formula	system	functional	remark	stable charge state across the 4H-SiC band gap [e]
C on Si's site near the interface of SiO2 on 4H-SiC(11-20)	3.8 Å into the 4H-SiC from interface 1, at a site bonded to 4 C	HISS	one site in one model; shallow levels aren't counted	0.00